Within PBEsol on HSE06 geometries, a C vacancy neighboring substitutional Be (V$_\text{C}$–Be$_\text{C}$) in diamond (carbon) (spin-1/2 center with charge -1, near-Cs symmetry) is found to have a net spin on all the Be atoms of 0.01 electrons and a net spin on all the C atoms of 0.99 electrons. Within RPBE on r2SCAN geometries, an extra Hf atom in amorphous ZrB2 (relaxed from the largest voids, mean over sites) (remark: the same calculation in r2SCAN missed its lab check; a learned potential made the glass; other atoms move most in some hops; the glass settled further at some sites; single hops understate the barrier to diffusion) is found to have a barrier of the easiest single hop of 3.86 eV and a solution energy at the easiest hop's saddle (against bulk Hf) of 3.96 eV. Within HSE06 on r2SCAN geometries, an O atom (bonded to 1 In, 1 Ga and 1 Zn; 2.73 Å from the defect) at an O vacancy (charge +2; the missing O was bonded to 2 In and 1 Ga; nearest metals In at 1.7 Å, Ga at 2.1 Å, In at 2.5 Å, Ga at 2.8 Å and Zn at 3.0 Å) in amorphous phase of In-Ga-Zn-O with 2:3:1 cation stoichiometry (remark: such values missed their lab check; a learned potential made the glass; includes a lasting rearrangement of the glass) is found to have a quadrupole coupling C_Q of ¹⁷O of 6.21 MHz. Pd on Zn's site in wurtzite ZnO (space group P63mc) (charge +1, 3 unpaired electrons, no free-carrier scattering, averaged over directions) was studied in PBEsol (partly with r2SCAN force constants) + T-matrix and Boltzmann transport (remark: the same calculation in r2SCAN missed its lab check on dopants that give free carriers; the defect's scattering is probably a little low; leaves out scattering by the defect's spin or reorientation), where its lattice thermal conductivity at 300 K (1e17 defects/cm³) equals 46.3 W/(m K), its lattice thermal conductivity at 300 K (1e18 defects/cm³) equals 45.8 W/(m K), its lattice thermal conductivity at 300 K (1e19 defects/cm³) equals 42.2 W/(m K), its lattice thermal conductivity at 300 K (1e20 defects/cm³) equals 30.2 W/(m K) and its lattice thermal conductivity at 300 K (1e21 defects/cm³) equals 13.9 W/(m K). Within PBEsol, polar orthorhombic Hf$_{0.5}$Zr$_{0.5}$O$_2$ (space group 29) with cation-site Ba at 3.12% and compensating O vacancies on 1.56% of the O sublattice ((001) film, -3% biaxial strain, Zr$_{16}$Hf$_{15}$BaO$_{63}$ SQS cell, homogeneous polarization switching via Pbcm with O crossing the cation planes) (remark: the same calculation in r2SCAN+rVV10 missed its lab check; real films switch at far lower fields) is found to have an intrinsic coercive field from the path's steepest slope (forward) of 17.1 MV/cm and an intrinsic coercive field from the path's steepest slope (backward) of 19.4 MV/cm. O-site N neighboring Ga-site Hf (N$_\text{O}$–Hf$_\text{Ga}$) in β-gallia (space group C2/m) (ground-state configuration in each charge state) was studied in DD-r2SCAN (remark: the pair may not be bound; not checked against measurements), where its relaxation volume (charge +2, Fermi level at the valence band top) equals 11.0 Å³, its relaxation volume (charge +2, Fermi level at the conduction band bottom) equals 25.4 Å³, its slope of the formation energy with tensile biaxial strain in the (001) plane (charge +2, Fermi level at the valence band top) equals -348 meV/% and its slope of the formation energy with tensile strain under uniaxial stress along [100] (charge +2, Fermi level at the valence band top) equals -141 meV/%. the decomposition of SiH$_2$I$_2$* to SiH$_2$I* + I* over silicon-terminated TaSi$_2$(10$\bar{1}$2) with preadsorbed bromine (7.9 atoms/nm²) (simulation cell of 1.53 nm² in the surface plane) was studied in RPBE//rev-vdW-DF2 (remark: the surface itself rearranges; an adsorbed state may be short-lived; it may split as it lands; the layer has a lower arrangement that the search missed; the layer rearranges into a higher form than its reference, and a lower one may exist; may include a further rebuilding of the surface; only an estimate, as no saddle converged; the reactant is unbound in this method, so this means little), where its activation barrier from the adsorbed reactant equals 3.77 eV. Al-site Si neighboring Al-site Hf (Si$_\text{Al}$–Hf$_\text{Al}$) in α-aluminium oxide (space group R$\bar{3}$c) (ground-state configuration in each charge state) was studied in HSE06 (remark: the pair may not be bound; its two charges lie on unlike sites or axes; not checked against measurements), where its transition level above valence band (+2/0) equals 5.50 eV, its pressure coefficient of the transition level's height above the valence band (+2/0) equals 25 meV/GPa and its pressure coefficient of the transition level's depth below the conduction band (+2/0) equals 26 meV/GPa.